{"compound": "CoCu2Al", "space_group": "C2/m", "system": "(010) surface, 4.0 Å film", "method": "DFT-r2SCAN", "remark": "doubtful", "density of states within about 0.2 eV of the Fermi energy [states/eV per atom]": 0.389}
{"compound": "V11Cr", "space_group": "Cmmm", "system": "(010) surface, 6.3 Å film", "method": "SOGGA", "density of states within about 0.2 eV of the Fermi energy [states/eV per atom]": 1.588}